Computed values

* SrZn4Sb4 [I4/m]: GAM density of states within about 0.2 eV of the Fermi level 0.403 states/eV per atom
* Mo₅Cu₂ [C2/m]: BEEF-vdW density of states within about 0.2 eV of the Fermi level 0.730 states/eV per atom
* La₂Rh₃Al [R3̄m]: M06-SX density of states within about 0.2 eV of the Fermi level 0.211 states/eV per atom
* CuAuSn [I4/mmm], +2.4% strain applied along the [100] axis: HSE06 density of states within about 0.2 eV of the Fermi level 0.248 states/eV per atom, energy relative to the unstrained cell 3.179 meV/atom, uniaxial stress, positive in tension 2.238 GPa
* TiSnSSe₃ [Cm], (100) biaxial strain, ε = -1%: r2SCAN density of states within about 0.2 eV of the Fermi level 0.216 states/eV per atom
* BaZnSi [P6₃/mmc], biaxially strained by +2.4% in the (101̄0) plane, cell otherwise fixed: PBEsol density of states within about 0.2 eV of the Fermi level 0.353 states/eV per atom, energy relative to the unstrained cell 10.10 meV/atom, mean in-plane stress, positive in tension 2.516 GPa
* Ga3Sn2 [R-3m]: PBEsol density of states within about 0.2 eV of the Fermi level 0.435 states/eV per atom
* Hf4TiAl3 [Fmmm], +4.5% biaxial strain in the (001) plane: r2SCAN density of states within about 0.2 eV of the Fermi level 0.935 states/eV per atom, mean in-plane stress, positive in tension 6.963 GPa
* rock-salt HgTe [Fm-3m]: HSE06 density of states within about 0.2 eV of the Fermi level 0.479 states/eV per atom, mean Fermi velocity 8.924 10⁵ m/s
* GaSnBi [I4mm], (100) biaxial strain, ε = -0.5%: mBEEF density of states within about 0.2 eV of the Fermi level 0.485 states/eV per atom, mean Fermi velocity 11.32 10⁵ m/s
* MoRh₂Pt [Pmm2], +0.75% strain applied along the [010] axis: r2SCAN density of states within about 0.2 eV of the Fermi level 1.029 states/eV per atom, mean Fermi velocity 3.648 10⁵ m/s, energy relative to the unstrained cell 0.979 meV/atom, uniaxial stress, positive in tension 2.793 GPa
* HfTaSnS₆ [Cm], with the lattice vectors of HfVSnS₆: rev-vdW-DF2 density of states within about 0.2 eV of the Fermi level 0.234 states/eV per atom
* CrSi [P2₁3], -3% strain applied along the [110] axis: BEEF-vdW density of states within about 0.2 eV of the Fermi level 1.084 states/eV per atom, energy relative to the unstrained cell 11.66 meV/atom, uniaxial stress, positive in tension -10.19 GPa
* ZrTi₂Se₆ [C2/m]: MS0 density of states within about 0.2 eV of the Fermi level 0.083 states/eV per atom
* α-ThSi2-type LaSi₂ [I4₁/amd]: PBEsol+SOC density of states within about 0.2 eV of the Fermi level 0.511 states/eV per atom
* C15b MgLuNi₄: mBEEF density of states within about 0.2 eV of the Fermi level 0.682 states/eV per atom
* CoAl₈ [I4/mmm]: r2SCAN density of states within about 0.2 eV of the Fermi level 0.527 states/eV per atom
* V₄N [Pm3̄m], (110) biaxial strain, ε = -0.5%: LDA density of states within about 0.2 eV of the Fermi level 1.202 states/eV per atom, energy relative to the unstrained cell 0.065 meV/atom, mean in-plane stress, positive in tension -0.214 GPa
* YScSe [P4/nmm], +0.8% biaxial strain in the (001) plane: OFR2 density of states within about 0.2 eV of the Fermi level 0.822 states/eV per atom
* Nb₂WCo₄Ag [Pmmm], -3% strain applied along the [100] axis: OFR2 density of states within about 0.2 eV of the Fermi level 0.920 states/eV per atom
* YRh₂P₂ [P4/nmm], +2% strain applied along the [001] axis: WC density of states within about 0.2 eV of the Fermi level 0.469 states/eV per atom
* Nb₄W₂CoCu [R3̄m]: r2SCAN density of states within about 0.2 eV of the Fermi level 0.679 states/eV per atom, spin polarisation near the Fermi level 25.57 %, largest spin moment on one atom 1.627 μB
* Pb₂Ge₃C [Cm], at 8 GPa: LAK density of states within about 0.2 eV of the Fermi level 0.069 states/eV per atom
* Ti₄SnSb [P6̄m2]: r2SCAN density of states within about 0.2 eV of the Fermi level 1.085 states/eV per atom
* RuCu₃Ga₅ [I4̄m2], at 5 GPa: r2SCAN (remark: doubtful) density of states within about 0.2 eV of the Fermi level 0.401 states/eV per atom
* CaNi₂Al [P4/mmm]: HSE06 density of states within about 0.2 eV of the Fermi level 0.421 states/eV per atom
* Sr₂HfNiO₆ [P4/mmm]: MS0 (remark: doubtful: the average over energy may be far from the value at the Fermi level itself, and can even change the other way) density of states within about 0.2 eV of the Fermi level 0.318 states/eV per atom
* Pd₃TeSe₅ [R3]: LAK density of states within about 0.2 eV of the Fermi level 0.367 states/eV per atom
* CdAuP [P6₃/mmc]: TM density of states within about 0.2 eV of the Fermi level 0.272 states/eV per atom
* Hf3Mo2C2N3 [R3m], at 2.5 GPa: HSE06 density of states within about 0.2 eV of the Fermi level 0.303 states/eV per atom
* Mn4GaGe3 [R3]: PBEsol density of states within about 0.2 eV of the Fermi level 0.820 states/eV per atom, spin polarisation near the Fermi level 15.17 %, largest spin moment on one atom 1.728 μB
* V₄MnRu [P4/mmm]: BLYP density of states within about 0.2 eV of the Fermi level 0.673 states/eV per atom